When Pd2CuAu (P3m1) is calculated with DFT-r2SCAN (remark: without LO-TO splitting), the highest-frequency Γ mode without LO–TO splitting is 231 1/cm. We ran vdW-DF-C09 on hcp Re (remark: without LO-TO splitting) and found that its highest-frequency Γ mode without LO–TO splitting is 116 1/cm. When ZrNbN (P3m1) is calculated with MACE-MPA-0 (machine-learned potential) (remark: without LO-TO splitting), the highest-frequency Γ mode without LO–TO splitting is 466 1/cm. We ran GFN1-xTB (tight binding) on Ti3HfCN3 (P4mm) (remark: without LO-TO splitting) and found that its highest-frequency Γ mode without LO–TO splitting is 557 1/cm.